First-principles data

According to ωB97M-V/SMD//B3LYP-D4, the aqueous cleavage of the Si-Si bond of SiH(OH)-SiH2 in the ring SiH(OH)(SiH2)5 (a cluster model of amorphous silicon) by water (3 further explicit waters, in pure water, direct path with no adduct) (remark: this method missed its lab check) has a gas-phase electronic contribution to ΔG‡ at 25 °C of 105.3 kJ mol⁻¹, a continuum solvation component of the Gibbs free energy barrier at 25 °C of -68.9 kJ mol⁻¹, a ZPE part of the Gibbs barrier (25 °C) of 4.8 kJ mol⁻¹, a thermal enthalpy contribution to ΔG‡ at 25 °C of -2.4 kJ mol⁻¹ and an entropic component of the activation free energy (−TΔS, 25 °C) of 49.8 kJ mol⁻¹.
At the ωB97M-V/SMD//B3LYP-D4 level, low-k OSG Si-O scission by HF2⁻(aq) with NH4⁺(aq) (cluster model Si(CH3)2(OH)-OSi(OH)3) (3 further explicit waters, etchant at 1 mol/L, its parts already together, associative path) (remark: this method missed its lab check) shows a gas-phase electronic contribution to ΔG‡ at 25 °C of -29.2 kJ mol⁻¹, a continuum solvation component of the Gibbs free energy barrier at 25 °C of 20.4 kJ mol⁻¹, a ZPE part of the Gibbs barrier (25 °C) of 14.0 kJ mol⁻¹, a thermal enthalpy contribution to ΔG‡ at 25 °C of -7.1 kJ mol⁻¹ and an entropic component of the activation free energy (−TΔS, 25 °C) of 70.5 kJ mol⁻¹.
At the ωB97M-V/SMD//B3LYP-D4 level, the aqueous SiH3-H + NH2O⁻ reaction (Si-H bond broken) (3 further explicit waters, etchant at 1 mol/L, associative path) (remark: this method missed its lab check) shows a gas-phase electronic contribution to ΔG‡ at 25 °C of 10.4 kJ mol⁻¹, a continuum solvation component of the Gibbs free energy barrier at 25 °C of 16.3 kJ mol⁻¹, a ZPE part of the Gibbs barrier (25 °C) of 0.6 kJ mol⁻¹, a thermal enthalpy contribution to ΔG‡ at 25 °C of -1.3 kJ mol⁻¹ and an entropic component of the activation free energy (−TΔS, 25 °C) of 42.1 kJ mol⁻¹.
At the ωB97M-V/SMD//B3LYP-D4 level, Si–Si bond oxidation in Si(SiH3)2F-SiH3 (Si cluster model) by aqueous ClO⁻ (3 further explicit waters, etchant at 1 mol/L, multistep oxidation) (remark: this method missed its lab check; rough, as its top isn't a saddle; only the oxidant's O transfer was searched, and its Cl transfer may be much faster) shows a gas-phase electronic contribution to ΔG‡ at 25 °C of -88.0 kJ mol⁻¹, a continuum solvation component of the Gibbs free energy barrier at 25 °C of 53.9 kJ mol⁻¹, a ZPE part of the Gibbs barrier (25 °C) of 9.9 kJ mol⁻¹, a thermal enthalpy contribution to ΔG‡ at 25 °C of -2.6 kJ mol⁻¹ and an entropic component of the activation free energy (−TΔS, 25 °C) of 60.4 kJ mol⁻¹.